We ran r²SCAN on Si3Ge (space group P-4m2) in which Zn replaces 2.08% of the Si atoms (7.5×10²⁰ cm⁻³) (chemically ordered alloy, neutral supercell dopants, site coordinated by 2 Si + 2 Ge, host r2SCAN lattice constants, mm2 site symmetry) (remark: the same calculation in HSE06 missed its lab check; another form is close in energy, and other methods may prefer it) and found that its SOC correction to m*_opt for the undoped host with rigid bands filled to the same hole density is 2 %. We ran r²SCAN on Zn-substituted AlSb (F-43m, Al-site dopant fraction 6.25%, dopant concentration 1.1×10²¹ cm⁻³) (periodic doping with neutral atoms, cell held at the pristine r2SCAN+rVV10 size and shape) (remark: the same calculation in HSE06 missed its lab check) and found that its SOC correction to m*_opt for the undoped host with rigid bands filled to the same hole density is 28 %. We ran r²SCAN on BAs (F-43m) with Zn on 6.25% of the B sites (2.3×10²¹ cm⁻³) (periodic array of neutral dopants, at the undoped r2SCAN lattice) (remark: the same calculation in HSE06 missed its lab check) and found that its SOC correction to m*_opt for the undoped host with rigid bands filled to the same hole density is 6 %. When Si3Ge:P (host space group P-4m2, [P] = 3.8×10²⁰ cm⁻³, 1.04% of Si sites) (ordered alloy, periodic array of neutral dopants, site beside 4 Si, at the undoped r2SCAN lattice, site symmetry -42m) is calculated with r²SCAN (remark: the same calculation in HSE06 missed its lab check; another form is close in energy, and other methods may prefer it), the Δm*_opt/m*_opt due to SOC (rigid-band undoped host, same electron count) is 0.0 %. We ran r²SCAN on c-SrTiO3:W (Pm-3m) with W_Ti on 6.25% of Ti sites, 1.0×10²¹ cm⁻³ (periodic dopants in charge state q = 0, undoped lattice parameters from r2SCAN) (remark: the same calculation in HSE06 missed its lab check) and found that its Δm*_opt/m*_opt due to SOC (rigid-band undoped host, same electron count) is 0.0 %. We ran r²SCAN on Se-substituted BP (F-43m, 1.56% Se occupancy on the P site, 6.7×10²⁰ cm⁻³) (periodic dopants in charge state q = 0, undoped lattice parameters from r2SCAN) (remark: the same calculation in HSE06 missed its lab check) and found that its Δm*_opt/m*_opt due to SOC (rigid-band undoped host, same electron count) is 0.0 %.